Computed values

1. tetragonal Pd12Cu3In in P4/mmm, #123: r2SCAN stiffness coefficient c11 208 GPa, stiffness coefficient c12 155 GPa, stiffness coefficient c13 158 GPa, stiffness coefficient c33 207 GPa, stiffness coefficient c44 68.8 GPa, stiffness coefficient c66 66.2 GPa